Calculated properties

- decomposition of SiH₃N(CH₃)₂* to N(CH₃)₂* + SiH₃* on C54-structured TiSi₂(111) with Si termination and a precoverage of 10.3 Cl/nm², surface cell area 1.36 nm²: harmonic transition-state theory on optB88-vdW//rev-vdW-DF2 (remark: the same calculation in rev-vdW-DF2 missed its lab check on clean surfaces' barriers; the surface itself rearranges; the layer rearranges into a lower form than its reference; it may split as it lands; the layer has a lower arrangement that the search missed; the barrier may be too high, as the path starts above the reactants' lowest state; counts from the reactant's rearranged layer; the top may be too high, as its layer is in a higher form than the reactant's; may include a further rebuilding of the surface; DFT didn't follow the whole path; may be too fast, as any rise to the separated fragments isn't counted) decadic logarithm of the forward rate coefficient in s⁻¹ at 200 °C -18.5, decadic logarithm of the forward rate coefficient in s⁻¹ at 300 °C -13.5, decadic logarithm of the forward rate coefficient in s⁻¹ at 400 °C -9.9
- IGZO (R3m), point defect Hf_Ga, ordered host, 1×10²⁰ defects per cm³ in charge state +1, excluding free-carrier scattering: PBEsol (partly with r2SCAN force constants) + T-matrix and Boltzmann transport (remark: the same calculation in r2SCAN missed its lab check on dopants that give free carriers; the defect's scattering is probably a little low; the real, disordered material conducts heat much less well) defect contribution to the mean phonon scattering rate at 1.5 THz 3.1 ns⁻¹, defect contribution to the mean phonon scattering rate at 3 THz 51 ns⁻¹
- molybdenum monophosphide (P6̄m2), Pt solute, chemical potentials bounded by the elemental phases or spontaneous vacancy formation, competing compounds not considered: PBEsol on r2SCAN geometries (remark: not checked against measurements) activation energy for interstitial diffusion at equilibrium under Mo-rich conditions, referenced to the most stable site 5.71 eV, activation energy for interstitial diffusion at equilibrium under P-rich conditions, referenced to the most stable site 6.77 eV
- an extra Ni atom in organosilicate glass (SiCOH) with one methyl group to three Si, charge -1, mean over cells' lowest sites: r2SCAN (remark: the glass is a bond-switching model) net atomic charge of Ni from Bader analysis 0.18 e, net magnetic moment (spin) 1 Bohr magnetons
- ordered Hf₀.₅Zr₀.₅O₂ (Pc), (F_O + Y_Zr) complex, ordered alloy, lowest-energy configuration for each charge state: HSE06 (remark: not checked against measurements) Ω_rel for q = -2 with E_F at the valence-band maximum 10.3 Å^3, ΔV_rel (q = -2, E_F = E_C) 6.8 Å^3, ∂E^f/∂ε_biax, (001) plane, tensile ε > 0, q = -2, E_F = VBM -90 meV/%, linear coefficient of E_f(ε) for uniaxial stress in the [100] direction, ε > 0 in tension, charge state -2, ε_F at the VBM 14 meV/%
- polar orthorhombic ZrO₂ doped with 3.12% Sr (cation-site basis) with both compensating (1.56%) and uncompensated (3.12%) vacancies on the O sites, unstressed, one Zr₃₁SrO₆₁ special quasi-random structure, single-domain, long axis labelled 1, positive 3 along the polarization relative to the fluorite parent phase: HSE06 (remark: not checked against measurements) C11 325 GPa, C22 368 GPa, C33 366 GPa, C23 124 GPa, C13 101 GPa, C12 128 GPa
- Na₂Si₂O₅ in the amorphous state, reaction Si-O + HF → Si-F + H-O of one molecule with one Si-O bond, attack on Si bonded to 4 O, cleaving one typical 1.67 Å bond to O that bridges 2 Si at 128°: PBE0-D3(BJ) on r2SCAN+rVV10 geometries (remark: not checked against measurements; a learned potential made the glass; other bonds change too; the search is unsure in glasses with a metal) relative energy ΔE of the reactant complex (free gas + empty glass = 0) -0.96 eV
- SiH₂Cl₂ on Ni/Si-terminated NiSi(111) with 1.7 preadsorbed CH₂CHCH₂ per nm², surface cell area 1.16 nm²: rev-vdW-DF2 net Bader charge of the adsorbate -0.04 e, adsorption-induced work function change -0.16 eV, ω_max of the adsorbate (harmonic) 2210 cm^-1
- cubic Sc2O3 (Ia-3), interstitial Mo: r2SCAN with HSE06 band edges (remark: a lower state may be missing; less sure for a partly filled d or f shell; an unsure finite-size correction; the host's gap may be too narrow) transition level (5+/6+) above E_v 0.94 eV, transition level (5+/6+) below E_c 4.75 eV, transition level (4+/5+) above E_v 1.31 eV, transition level (4+/5+) below E_c 4.38 eV, transition level (3+/4+) above E_v 1.63 eV, transition level (3+/4+) below E_c 4.07 eV
- amorphous In-Ga oxide (In:Ga = 1:5), O atom (bonded to 1 In and 2 Ga; 3.77 Å from the defect) at interstitial H (charge -1; as a hydroxyl; nearest metals Ga at 2.2 Å, Ga at 2.4 Å, In at 2.7 Å, In at 3.0 Å and Ga at 3.2 Å): LAK on r2SCAN geometries (remark: such values missed their lab check; a learned potential made the glass; metals trap two of the electrons, and in HSE06 such forms are almost never as stable as charge +1; includes a lasting rearrangement of the glass; the sign means little, as η is near 1) ¹⁷O C_Q 4.13 MHz
- diffusion of the Si vacancy along the coincidence interface of tetragonal MoSi2(110) with Ti-terminated TiN(111), 4:9 lattice match, 0.1° rotation, strains of 0.9% and 0.6% in TiN: r2SCAN (remark: this method missed its lab check; an idealized interface) migration barrier in the easiest direction minus the bulk's, plus the segregation energy 0.12 eV
- substitutional W on the Al site at the Σ5(210)[001] symmetric tilt grain boundary of CsCl-type RuAl, 0.84 solute atoms/nm²: LAK + Landauer transport (remark: the same calculation in r2SCAN missed its lab check on pure metals' clean boundaries; the solute hardly binds there; the solute's site lies off the boundary plane; may not be converged) added area-specific resistance vs. the undoped boundary 0.18 fΩ m², areal resistance 2.13 fΩ m², average reflection probability R 73.9 %, specific Landauer conductance (per unit area) 0.3467 ×10¹⁵ S/m²
- reaction Al(acac)(CH3)2* → Al(CH3)2* + acac* on Al/Cu-terminated η2-CuAl(001) (axes b < c < a), acac: acetylacetonate: RPBE//rev-vdW-DF2 (remark: this method puts whole depositions too far uphill) ΔE_rxn (species adsorbed separately) 0.39 eV
- α-quartz silicon(IV) oxide (P3₂21), (N_O + Liᵢ) complex, charge +1, spin 1/2, about C1 symmetry, nucleus: Si with 3 O at 1.60 to 1.61 Å and 1 N at 1.73 Å, 1.73 Å from the atom with the most spin: DD-PBE0 on HSE06 geometries net spin within the atom's Voronoi cell 0.003 electrons
- O vacancy plus 2 H close to the interface between Al₂O₃ and 4H-polytype SiC(0001), 0.8 Å into the a-Al₂O₃ from interface 1, (0001) Si face of 4H-SiC in contact with Al₂O₃: TASK (remark: one site in one model; the same calculation in HSE06 missed its lab check) ε(+2/0) − E_VBM, 4H-SiC 1.50 eV
- aluminium arsenide, point defect Al_As, total magnetic moment 2 μB for q = +2 and 3 μB for q = +1: HISS + one-dimensional multiphonon theory with HSE06 coupling (remark: one charge is never the lowest (negative U); such values missed their lab check badly, and real capture can be far faster) direct nonradiative multiphonon hole capture cross section at T = 300 K, initial charge state +1 8.8e-17 cm²
- adsorbate-free Pd (111) facet, Cl atom (bonded to 3 Pd of the surface; one of 2 alike) of reacted Si2Cl6 (split into Cl3Si (on Pd), 2 × Cl (on Pd) and ClSi (on Pd)), surface coverage 0.95 nm⁻²: RPBE ΔSCF on r2SCAN+rVV10 geometries (remark: not checked against measurements; other products may be lower) ΔBE(Cl 2p3/2) vs. Cl bonded to Si in Si₂Cl₆(g) (adsorbate-free surface work function Φ added) -3.29 eV
- saddle point for the gas-phase InH₂Cl + H₂ → InH₃ + HCl protonolysis reaction, singlet pathway: ωB97X-D3(BJ) r(H–Cl) for the bond being formed 1.48 Å, Mayer bond order (MBO) of the H–Cl bond being formed 0.56
- monoclinic zirconium(IV) oxide, point defect Os_Zr, charge +3, spin 1/2, about C1 symmetry, nucleus: Os with 7 O at 1.82 to 2.20 Å, part of the defect and with the most spin: DD-PBE0 on HSE06 geometries (remark: transition-metal guests' couplings missed their lab check; much of the isotropic part may be the PAW potential's error; the PAW potential made test molecules' isotropic parts too large; the orbital term is left out, and may be large; the isotropic part lacks core polarization) ¹⁸⁹Os HFC constant a_iso -301 MHz
- O-covered Ir(111) (0.25 ML, fcc sites, 2×2), C atom (in C4H11NSi; bonded to 3 H and C; one of 2 alike) of reacted SiH3(NEt2) (split into C4H11NSi (on Ir and O), OH (with O from the slab, with no bond to the surface) and H (on Ir)), surface coverage 0.98 nm⁻²: r2SCAN on r2SCAN+rVV10 geometries (remark: other products may be lower; the hole is probably overscreened in this small cell) net Bader charge of the core-ionized carbon atom, core-hole charge included -1.11 e, Bader electrons gained by the adsorbate upon core-hole creation (overestimates the charge transfer) 0.47
- polar orthorhombic (Pca21) Hf₀.₅Zr₀.₅O₂ with Se on 1.56% of the anion sites, mechanically free, single SQS configuration Hf₁₆Zr₁₆O₆₃Se, uniform polarization flip, spacer layers turn polar and polar layers turn into spacers: LDA (remark: not checked against measurements) energy offset of the reversed-polarization state from the starting state, without dopant migration 29.7 meV per formula unit, half the switched polarization along c 53.4 μC/cm²
- NiCl₂(101̄4) plus one NiCl₂ unit, reaction Ni* + Cl* + H(Me2amd)(g) → Ni(Me2amd)* + HCl(g) (Me2amd = N,N'-dimethylacetamidinate) at the added Ni atom (originally bonded to 4 Cl), 1.44 nm² surface cell: rev-vdW-DF2//r2SCAN+rVV10 (remark: not checked against measurements) ΔE_uptake of the ligand -0.76 eV
- short-circuited Pt(111)/wurtzite Al₀.₆₇Sc₀.₃₃N(0001)/Pt(111) capacitor, 8 cation planes thick, ordered alloy with zigzag chains of the rarer cation, fcc Pt strained to fit the film, single domain, with 1/3 O added for each outermost cation at its top interface: PBEsol on r2SCAN+rVV10 geometries (remark: not checked against measurements; an interface reacted; such voltages were far off in lab checks, mostly with the wrong sign) top-minus-bottom electron barrier asymmetry at D = 0, expressed as a voltage -0.64 V
- alpha-Al2O3 (R-3c), C on Al's site next to C on Al's site, charge +3, spin 1/2, about C1 symmetry, nucleus: O with 3 Al at 1.89 to 1.99 Å, with the most spin: HSE06 isotropic ¹⁷O hyperfine constant A_iso -53.6 MHz, ¹⁷O dipolar hyperfine coupling T (A∥ = a_iso + 2T) -121 MHz, ¹⁷O quadrupolar coupling constant C_Q -12.3 MHz, asymmetry parameter of the electric-field-gradient (EFG) tensor 0.19, net spin within the atom's Voronoi cell 0.779 electrons, l = 0 projected spin population in the atom's PAW sphere 0.012 electrons
- gaseous Co(CO)2(NO)(PMe3), name: dicarbonyl(nitrosyl)(trimethylphosphine)cobalt: binary-encounter-Bethe (BEB) theory on G0W0 levels//ωB97X-D3(BJ) (remark: not checked against measurements; spin-contaminated) total ionisation cross section σ_ion for 8 eV electrons 0.0687 Å², total ionisation cross section σ_ion for 10 eV electrons 0.735 Å², total ionisation cross section σ_ion for 12 eV electrons 1.57 Å², total ionisation cross section σ_ion for 15 eV electrons 3.22 Å², total ionisation cross section σ_ion for 20 eV electrons 8.28 Å², total ionisation cross section σ_ion for 30 eV electrons 16.4 Å²
- rutile TiO2 with 1 Zn for Ti and 2 F for O in 16 formula units, lowest arrangement found, stress-free, space group Cm, the ideal rutile cell's axes a ≤ b: PBEsol (remark: not checked against measurements; functionals disagree on whether it's polar; the cell is polar, so this may be a frozen ferroelectric's response; undoped rutile TiO2 comes out much too soft; includes local shifts around the defects) ionic polarisation (point-charge model, formal valences) 4.9 μC/cm²
- hydroxylated monoclinic HfO₂(1̄11) slab carrying 2.3 bridging and 2.3 terminal OH groups per square nanometer, band of the Hf-O stretch of O bonded to Hf and Si (mixed with the antisymmetric Hf-O stretch of O bonded to three Hf and Si; one mode per cell) at the reacting site after the step O-H* + SiCl4 → O-SiCl3* + HCl, cell area 1.3 nm²: PBEsol (remark: such values missed their lab check in r2SCAN+rVV10; the product may have lower forms) harm. freq. 596 cm^-1
- a-SiOC (9 at.% C, H-free, Si₄₂C₁₀O₆₄ supercell), reaction Si-C + H2S → Si-SH + H-C of one molecule with one Si-C bond, mean value for 3 representative bonds: rev-vdW-DF2 on r2SCAN+rVV10 geometries (remark: barely checked against measurements; the glass is a bond-switching model; probably about 0.2 eV too low, to judge by coupled cluster on molecules; many such bonds gave no path) transition state energy E_TS (referenced to the free gas and pristine glass) 2.66 eV, activation energy relative to the molecule's lowest-energy state next to the bond 3.08 eV
- wurtzite GaN (P63mc), F on N's site next to Fe on Ga's site, charge +1, spin 2, about Cs symmetry, nucleus: Fe with 3 N at 1.94 to 1.95 Å, part of the defect and with the most spin: HSE06 (remark: transition-metal guests' couplings missed their lab check; the orbital term is left out, and may be large) smallest-magnitude eigenvalue of the iron-57 hyperfine A-tensor -11.7 MHz, ⁵⁷Fe hyperfine principal value of intermediate magnitude -11.7 MHz, principal ⁵⁷Fe hyperfine coupling constant of largest magnitude -27.0 MHz, core-polarization contribution to the ⁵⁷Fe isotropic hyperfine coupling constant -29.7 MHz
- Ru grain-boundary diffusion in fcc Cu along the Σ5 (210)[001] symmetric tilt boundary: RPBE (remark: the same calculation in r2SCAN missed its lab check) ΔE for moving the solute from its most stable bulk Cu site to the segregation site (negative = downhill) 0.03 eV
- rutile tin(IV) oxide, (F_O + N_O) complex, charge +1, spin 1/2, about C2v symmetry, nucleus: Sn with 5 O at 2.03 to 2.07 Å and 1 N at 2.15 Å, 2.15 Å from the atom with the most spin: HSE06 (remark: the isotropic part lacks core polarization) tin-119 hyperfine tensor eigenvalue with the smallest absolute value 234 MHz, principal ¹¹⁹Sn hyperfine coupling constant of intermediate magnitude 236 MHz, largest-magnitude principal value of the ¹¹⁹Sn hyperfine tensor 261 MHz
- amorphous In-Ga-O with In:Ga = 1:1, O atom (neighbours Ga at 1.84 Å (which has 4 O), Ga at 1.84 Å (3 O), Ga at 2.06 Å (6 O); 3.72 Å from the defect) at an O vacancy holding one H (charge 0; as H on metal; the missing O was bonded to 1 In and 2 Ga; nearest metals Ga at 2.0 Å, Ga at 2.3 Å, In at 2.4 Å, In at 2.7 Å and In at 3.5 Å): HSE06 on r2SCAN geometries (remark: not checked against measurements; a learned potential made the glass; this form is never the stable one in HSE06) ¹⁷O isotropic hyperfine coupling constant -41.0 MHz, smallest-magnitude principal value of the ¹⁷O hyperfine tensor -25.5 MHz, intermediate-magnitude principal value of the ¹⁷O hyperfine tensor -25.9 MHz, largest-magnitude principal value of the ¹⁷O hyperfine tensor -71.7 MHz